Calculated properties

I41/amd HfSiO4(101) on P4/nbm BaAl2Te4(100); r²SCAN+rVV10 with HSE06 band edges; Ev(HfSiO₄) - Ev(BaAl₂Te₄) -2.77 eV; Ec(HfSiO₄) - Ec(BaAl₂Te₄) 2.51 eV
P-4m2 InGaSb2(100) [zincblende (110)] on F-43m AgI(110); r²SCAN+rVV10 with HSE06 band edges (remark: not checked against measurements); Ev(InGaSb₂) - Ev(AgI) 1.18 eV; Ec(InGaSb₂) - Ec(AgI) -0.98 eV
tetragonal KrF₂(101) grown on Ruddlesden-Popper Ca₃Ti₂O₇(100); r²SCAN+rVV10 with HSE06 band edges; Ev(KrF₂) - Ev(Ca₃Ti₂O₇) -1.66 eV; Ec(KrF₂) - Ec(Ca₃Ti₂O₇) -1.05 eV
rhombohedral B(10-11) grown on orthorhombic LiB₃O₅(210); r²SCAN+rVV10 with HSE06 band edges; Ev(B) - Ev(LiB₃O₅) 4.30 eV; Ec(B) - Ec(LiB₃O₅) -2.07 eV
orthorhombic LaAsTe(001) grown on pyrochlore La₂Zr₂O₇(110); r²SCAN+rVV10 with HSE06 band edges; Ev(LaAsTe) - Ev(La₂Zr₂O₇) 3.24 eV; Ec(LaAsTe) - Ec(La₂Zr₂O₇) -1.85 eV
Fm-3m MgS(100) on P21/c La2SiO5(100); r²SCAN+rVV10 with HSE06 band edges; Ev(MgS) - Ev(La₂SiO₅) 1.68 eV; Ec(MgS) - Ec(La₂SiO₅) -0.73 eV
cubic SiC₂N₄(110) grown on cubic BeS(110); r²SCAN+rVV10 with HSE06 band edges; Ev(SiC₂N₄) - Ev(BeS) -0.19 eV; Ec(SiC₂N₄) - Ec(BeS) 1.30 eV
R-3c PrAlO3(10-14) on P-4m2 InGaSb2(100) [zincblende (110)]; r²SCAN+rVV10 with HSE06 band edges (remark: 4f levels left out); Ev(PrAlO₃) - Ev(InGaSb₂) -3.97 eV; Ec(PrAlO₃) - Ec(InGaSb₂) 1.36 eV
hexagonal MoTe₂(0001) grown on zircon-type YVO₄(100); r²SCAN+rVV10 with HSE06 band edges; Ev(MoTe₂) - Ev(YVO₄) 3.24 eV; Ec(MoTe₂) - Ec(YVO₄) -0.01 eV
monoclinic BiO₂(100) grown on hexagonal perovskite Ba₅Nb₄O₁₅(0001); r²SCAN+rVV10 with HSE06 band edges; Ev(BiO₂) - Ev(Ba₅Nb₄O₁₅) -0.22 eV; Ec(BiO₂) - Ec(Ba₅Nb₄O₁₅) -2.01 eV
monoclinic Zn₃Mo₂O₉(101) grown on rhombohedral GaBO₃(10-14); r²SCAN+rVV10 with HSE06 band edges; Ev(Zn₃Mo₂O₉) - Ev(GaBO₃) 1.16 eV; Ec(Zn₃Mo₂O₉) - Ec(GaBO₃) -0.74 eV
Pnnm RuAs2(010) on R3m CsGeI3(11-20); r²SCAN+rVV10 with HSE06 band edges; Ev(RuAs₂) - Ev(CsGeI₃) -1.11 eV; Ec(RuAs₂) - Ec(CsGeI₃) -1.18 eV